- CoPtAgAl in F-43m, (110) slab, film 6.4 angstroms in thickness: r2SCAN (remark: doubtful: it includes the strain energy of another functional's geometry) specific surface energy 1.33 J/m2
- Na2Li4InSb in R-3m, (10-10) slab, film 4.2 angstroms in thickness: PBEsol specific surface energy 0.55 J/m2
- Be3ZnS2Te2 in R3m, (11-20) slab, film 3.8 angstroms in thickness: PBE specific surface energy 0.23 J/m2
- SnGeO4 in Pmn2_1, (010) slab, film 9.3 angstroms in thickness: rigid-ion Morse (force field) specific surface energy 2.32 J/m2
- sodium bismuth sulfide (NaBiS2) in R-3m, (11-20) slab, film 4.0 angstroms in thickness: PBE (remark: doubtful: it includes the strain energy of another functional's geometry) specific surface energy 0.25 J/m2
- GaAlNP in R3m, (11-20) slab, film 5.2 angstroms in thickness: PBE specific surface energy 0.62 J/m2
- In2GaP2As in Imm2, (010) slab, film 12.3 angstroms in thickness: LDA (remark: doubtful: it includes the strain energy of another functional's geometry) specific surface energy 0.80 J/m2
- In2PSb in R3m, (11-20) slab, film 4.4 angstroms in thickness: PET-OMAD-S (machine-learned potential) specific surface energy 0.41 J/m2
- CeMn2Ge2 in I4/mmm, (100) slab, film 7.9 angstroms in thickness: PET-OMat-S (machine-learned potential) specific surface energy 1.53 J/m2
- MnFeNi in I4mm, (110) slab, film 6.9 angstroms in thickness: r²SCAN+rVV10 (remark: not the ground state; doubtful: it includes the strain energy of another functional's geometry) specific surface energy 2.26 J/m2
- hexagonal molybdenum phosphide, (11-20) slab, film 4.9 angstroms in thickness: PBEsol (remark: doubtful: it includes the strain energy of another functional's geometry) specific surface energy 2.48 J/m2
- tsumgallite (HGaO2), (010) slab, film 7.4 angstroms in thickness: PBEsol specific surface energy 1.37 J/m2
- TaNb3Ru4 in Cmmm, (010) slab, film 11.9 angstroms in thickness: r2SCAN (remark: doubtful: it includes the strain energy of another functional's geometry) specific surface energy 3.08 J/m2
- lithium aluminum oxide (LiAlO2) in P4_12_12, (001) slab, film 11.0 angstroms in thickness: PBEsol specific surface energy 1.70 J/m2
- CsRbFCl in P4mm, (110) surface, 6.3 Å film: SevenNet-l3i5+D3(BJ) (machine-learned potential) specific surface energy 0.17 J/m2
- PbSi2Ge3 in P3m1, (11-20) slab, film 4.1 angstroms in thickness: PET-OMat-S (machine-learned potential) specific surface energy 0.66 J/m2